{"formula": "MgSr6Ba2", "sg": "Immm", "xc": "AM05", "remark": "doubtful: it includes the strain energy of another functional's geometry", "Ba8Mg–Sr8Mg mixing energy (I4/mmm endmembers as reference) [meV per atom]": -2.252}
{"formula": "RuCu3Zn4", "sg": "P4/mmm", "xc": "HSE06", "DOS within ~0.4 eV of EF [states/eV per atom]": 0.261}
{"formula": "SnZnAg2S4", "sg": "I-42m", "xc": "MACE-MPA-0 (machine-learned potential)", "bulk modulus K [GPa]": 52}
{"formula": "CrRh4", "sg": "I4/m", "case": "(110) surface, 12.6 Å film", "xc": "BLYP", "DOS within ~0.2 eV of EF [states/eV per atom]": 1.279, "DOS spin polarization near EF [%]": 17.88, "max. atomic spin moment ms [μB]": 2.120}
{"formula": "HfCu2BaSe4(100) surface", "sg": "I222", "case": "12.6 Å film", "xc": "r2SCAN+SOC", "ionisation energy [eV]": 5.4}
{"formula": "In2ZnTi", "sg": "P4/mmm", "case": "gold substitutional on zinc, 1 in 8", "xc": "HSEsol", "DOS within ~0.4 eV of EF [states/eV per atom]": 0.270}
{"formula": "GaBP2", "sg": "Pmc21", "case": "neutral Ga interstitial, 32-atom cell, from the pure elements", "xc": "LDA", "remark": "doubtful: it includes the strain energy of another functional's geometry", "defect formation enthalpy ΔHf [eV]": 3.3}
{"formula": "Al2Ag4La(100) surface", "sg": "I4/mmm", "case": "3.5 Å film", "xc": "r2SCAN", "γ_surf [J m⁻²]": 1.2}
{"formula": "W5V3", "sg": "Im-3m", "case": "zirconium substitutional on tungsten (next to 8 W), 1 in 20", "xc": "r2SCAN", "lattice parameter a [Å]": 6.212, "⟨d⟩ from the doped site to its 8 NNs [Å]": 2.733, "per-atom volume change ΔV/V0 [%]": 0.938}
{"formula": "Zn2AgPd(110) surface", "sg": "P4/mmm", "case": "4.0 Å film", "xc": "vdW-DF2", "remark": "doubtful", "DOS within ~0.2 eV of EF [states/eV per atom]": 0.320}
{"formula": "RhKSe2", "sg": "C2/m", "xc": "PBEsol", "VRH shear modulus G [GPa]": 30.90, "Young's modulus (Voigt–Reuss–Hill average) [GPa]": 78.84, "C11 [GPa]": 114.9, "C12 [GPa]": 42.93, "C13 [GPa]": 33.72, "C33 [GPa]": 84.96}
{"formula": "Al2RhFe(110) surface", "sg": "P4/mmm", "case": "4.1 Å film", "xc": "r2SCAN", "net magnetization [μB per atom]": 0.6}